SrNbIr (P4/nmm, No. 129), tungsten substituting for niobium, 1 in 8
functional: PBEsol
energy of substitution: 0.86 eV

Pd5Cu3 (Cmmm), Au substituting for Cu (next to 2 Cu and 10 Pd), 1 in 12
functional: HSE06
energy of substitution: 0.15 eV

HfRhNiZn (I-4m2, No. 119), zirconium substituting for hafnium, 1 in 8
functional: r2SCAN
energy of substitution: 0.13 eV

Ba2LaNbO6 (C2/m, No. 12), sulfur substituting for oxygen (5-fold site), 1 in 24
functional: SOGGA
remark: doubtful: it includes the strain energy of another functional's geometry
energy of substitution: 3.00 eV

Sr4Hf3TiO12 (P-1), As substituting for O (site 5 of 6), 1 in 24
functional: PBEsol
remark: doubtful
energy of substitution: 8.23 eV

rock-salt PbSe (Fm-3m), N substituting for Se, 1 in 16
functional: SG4
remark: doubtful: it includes the strain energy of another functional's geometry
energy of substitution: 3.65 eV

HfPtAl (P-62m), Co substituting for Pt (next to 3 Al and 6 Hf), 1 in 9
functional: HSE06
energy of substitution: 2.36 eV

ZrSn4S2Se8 (P3m1, No. 156), phosphorus substituting for selenium (site 5 of 8), 1 in 24
functional: rVV10
remark: doubtful
energy of substitution: 1.68 eV

Ga2SbS4 (I4/m, No. 87), arsenic substituting for antimony, 1 in 4
functional: LDA
remark: doubtful: it includes the strain energy of another functional's geometry
energy of substitution: 0.49 eV

Y8BTe4Se3 (R-3m, No. 166), iodine substituting for tellurium (site 1 of 2), 1 in 8
functional: r²SCAN+SOC
remark: doubtful: it includes the strain energy of another functional's geometry
energy of substitution: 0.56 eV

Cu10Sn3 (P6_3/m, No. 176), gold substituting for copper (site 2 of 4), 1 in 20
functional: r2SCAN
energy of substitution: 0.03 eV

Sr2Pt3Zn4In (C222), Ni substituting for Zn (site 1 of 3), 1 in 12
functional: PBEsol
energy of substitution: 1.01 eV

In2Al4As5Sb (P3m1), Ge substituting for Al (site 2 of 4), 1 in 16
functional: PBEsol
energy of substitution: 1.38 eV

Ti2InN (P6_3/mmc, No. 194), boron substituting for nitrogen, 1 in 8
functional: PBEsol
energy of substitution: 2.52 eV

TaB2 (P-3m1, No. 164), zinc substituting for tantalum, 1 in 18
functional: PBEsol
energy of substitution: 2.87 eV

SrHf3N4 (P6_3/mmc, No. 194), oxygen substituting for nitrogen (6-fold site), 1 in 24
functional: r²SCAN+rVV10
remark: doubtful: it includes the strain energy of another functional's geometry
energy of substitution: -1.31 eV